Simulation summary

AgBiOSe (space group P4/nmm)
functional: r²SCAN+rVV10
volume: 19 Å³ per atom